DFT results

La2Zn7Al (space group P-4m2) by DFT (r2SCAN) → plasma frequency 4.40 eV, root-mean-square Fermi velocity 5.01 ×10⁵ m/s, ρ0 × λ 13.8 ×10⁻¹⁶ Ω m², minimum plasma frequency 3.52 eV, max. plasma freq. 4.77 eV, product of bulk resistivity and mean free path (ρ0λ) along the optimal axis 12.0 ×10⁻¹⁶ Ω m²
NaBaCeCl6 (space group P-31c) by hybrid DFT (HSE06) → size of the largest magnetic moment inside any cerium atomic sphere 0.98 μ_B